DFT results

Ge on the N site (Ge_N) in wurtzite GaN (charge +1, spin 1, about C3v symmetry, nucleus: Ga with 4 N at 1.94 to 1.96 Å, 3.75 Å from the atom with the most spin, mean of 3 alike) was studied in PBEsol on HSE06 geometries (remark: the isotropic part lacks core polarization), where its gallium-69 contact hyperfine constant equals -8.07 MHz and its b(⁶⁹Ga) (axial hf term, A∥ = a + 2b) equals 0.27 MHz.